Computed values

| Crystal | Space group | System | Method | Remark | Result |
|---|---|---|---|---|---|
| Na2Be2O3 | P21/c | +1.12% shear strain between [001] and [010] | CHGNet 0.3.0 (machine-learned potential) | - | strain energy 0.260 meV per atom; shear stress τ 0.802 GPa |
| rock-salt CaO | Fm-3m | +1% biaxial strain in the (001) plane | PET-MAD-S 1.6 (machine-learned potential) | - | strain energy 1.994 meV per atom; average of the two in-plane principal stresses (tension taken as positive) 2.272 GPa |
| SnSSe | P6_3mc, no. 186 | +1.6% (0001) biaxial strain, out-of-plane dimension fixed | PET-OMat-S+D3(BJ) (machine-learned potential) | - | strain energy 5.423 meV per atom; average of the two in-plane principal stresses (tension taken as positive) 2.148 GPa |
| TiMo | Cmmm | +1% uniaxial strain along [010], other dimensions held | SevenNet-l3i5 (machine-learned potential) | - | strain energy 1.202 meV per atom; uniaxial stress (+ tensile, − compressive) 2.374 GPa |
| hexagonal La2O2S | P-3m1, no. 164 | shear strain of +4.5% between the [11-20] and [1-100] directions | DFT (PBE) | - | strain energy 5.532 meV per atom; shear stress τ 1.973 GPa |
| gamma-brass Zn8Ag5 | - | uniaxial [111] strain of -3% | CHGNet 0.3.0 (machine-learned potential) | - | strain energy 2.256 meV per atom; uniaxial stress (+ tensile, − compressive) -1.538 GPa |
| ordered Mg0.5Zn0.5O | R-3m, no. 166 | uniaxially strained by +3% along [11-20], zero transverse strain | DFT-LDA | - | strain energy 8.095 meV per atom; uniaxial stress (+ tensile, − compressive) 9.104 GPa |
| NbW2Ge3Si3 | I4mm | +2% biaxial strain in the (100) plane | DFT (r2SCAN) | doubtful | strain energy 12.10 meV per atom |
| ordered In0.75Ga0.25N | Pm, no. 6 | (001) in-plane biaxial strain of +1% | DFT (r2SCAN) | - | strain energy 2.090 meV per atom; average of the two in-plane principal stresses (tension taken as positive) 2.474 GPa |
| MgCd5S3Te3 | Pm | +3.6% biaxial strain in the (001) plane, other dimensions held | DFT (PBE) | doubtful | strain energy 21.23 meV per atom |
| low quartz (SiO2) | - | uniaxial [0001] strain of +2.25% | DFT (PBEsol) | - | strain energy 1.450 meV per atom; uniaxial stress (+ tensile, − compressive) 1.919 GPa |
| Ni7PtGe2Si6 | Pm, no. 6 | +2.4% (010) biaxial strain, out-of-plane dimension fixed | MACE-MPA-0 (machine-learned potential) | - | strain energy 14.94 meV per atom; average of the two in-plane principal stresses (tension taken as positive) 7.229 GPa |
| Ba2SbI | P4/mmm, no. 123 | (001) in-plane biaxial strain of +1.6% | DFT (PBE) | - | strain energy 3.882 meV per atom; average of the two in-plane principal stresses (tension taken as positive) 0.848 GPa |
| ordered PbW0.5Mo0.5O4 | I-4, no. 82 | (100) in-plane biaxial strain of +1.5% | DFT (PBE) | - | strain energy 1.322 meV per atom; average of the two in-plane principal stresses (tension taken as positive) 1.058 GPa |
| epsilon-Hf3N2 | - | uniaxial [0001] strain of +2% | MACE-MPA-0 (machine-learned potential) | - | strain energy 4.870 meV per atom; uniaxial stress (+ tensile, − compressive) 5.546 GPa |
| GeZrO4 | Cmmm, no. 65 | uniaxially strained by +2% along [010], zero transverse strain | DFT (PBEsol) | - | strain energy 5.893 meV per atom; uniaxial stress (+ tensile, − compressive) 8.762 GPa |
| delafossite RhCuO2 | - | (0001) in-plane biaxial strain of +3% | SevenNet-0 (machine-learned potential) | - | strain energy 12.00 meV per atom; average of the two in-plane principal stresses (tension taken as positive) 4.981 GPa |
| Bi6YNa | P4/mmm, no. 123 | (001) in-plane biaxial strain of -2% | PET-OMAD-S (machine-learned potential) | - | strain energy 2.707 meV per atom; average of the two in-plane principal stresses (tension taken as positive) -0.746 GPa |
| anatase TiO2 | I4_1/amd, no. 141 | (001) in-plane biaxial strain of +1% | DFT (PBE) | - | strain energy 1.845 meV per atom; average of the two in-plane principal stresses (tension taken as positive) 2.601 GPa |
| ordered In0.25Ga0.5Al0.25P | P-4m2, no. 115 | uniaxial [001] strain of +3% | DFT (PBEsol) | - | strain energy 5.006 meV per atom; uniaxial stress (+ tensile, − compressive) 2.614 GPa |
| ordered Sn0.5Ge0.25Si0.25O2 | Cmm2, no. 35 | (001) in-plane biaxial strain of -1% | rigid-ion Morse (force field) | - | strain energy 3.124 meV per atom; average of the two in-plane principal stresses (tension taken as positive) -4.920 GPa |
| Al3YLa2O9 | Cmmm, no. 65 | +3% (001) biaxial strain, out-of-plane dimension fixed | DFT (PBE) | - | strain energy 24.80 meV per atom; average of the two in-plane principal stresses (tension taken as positive) 11.74 GPa |
| GaInO3 | R32, no. 155 | (0001) in-plane biaxial strain of -1.2% | PET-OMat-S (machine-learned potential) | - | strain energy 3.583 meV per atom; average of the two in-plane principal stresses (tension taken as positive) -4.158 GPa |
| ordered In0.5Ga0.5N | P3m1, no. 156 | uniaxial [1-100] strain of -2.4% | GFN1-xTB (tight binding) | - | strain energy 2.850 meV per atom; uniaxial stress (+ tensile, − compressive) -2.548 GPa |
| ZrSeTe | - | two-dimensional (2D) nanosheet, ε_biax = +1% in plane | DFT (PBE) | - | strain energy 1.449 meV per atom; average in-plane stress σ2D (+ tensile, − compressive) 0.632 N/m |
| ZrO2 | P4_2/nmc, no. 137 | +3.6% (001) biaxial strain, out-of-plane dimension fixed | SevenNet-l3i5 (machine-learned potential) | - | strain energy 49.91 meV per atom; average of the two in-plane principal stresses (tension taken as positive) 17.77 GPa |
| WC-type NbN | P-6m2, no. 187 | -2.4% (10-10) biaxial strain, out-of-plane dimension fixed | PET-OMat-S (machine-learned potential) | - | strain energy 34.44 meV per atom; average of the two in-plane principal stresses (tension taken as positive) -21.98 GPa |
| Ag3LaBa2O6 | P4/mmm, no. 123 | (110) in-plane biaxial strain of +1.5% | DFT (PBEsol) | - | strain energy 2.799 meV per atom; average of the two in-plane principal stresses (tension taken as positive) 1.880 GPa |
| Mg2Pd3O8 | P63mc | +1.12% shear strain between [1-100] and [0001] | DFT (PBEsol) | - | strain energy 0.206 meV per atom; shear stress τ 0.475 GPa |
| AlGaNAs | P3m1, no. 156 | -3% (0001) biaxial strain, out-of-plane dimension fixed | LAK | doubtful: it includes the strain energy of another functional's geometry | strain energy 45.54 meV per atom |
| ordered Mg0.5Cd0.5Se0.25Te0.75 | Cm, no. 8 | uniaxial [001] strain of +1.6% | DFT (r2SCAN) | - | strain energy 0.959 meV per atom; uniaxial stress (+ tensile, − compressive) 0.629 GPa |
| Ga2TeSe | P-3m1 | -2.4% uniaxial strain along [0001] | r2SCAN+D4 | - | strain energy 1.459 meV per atom; uniaxial stress (+ tensile, − compressive) -0.779 GPa |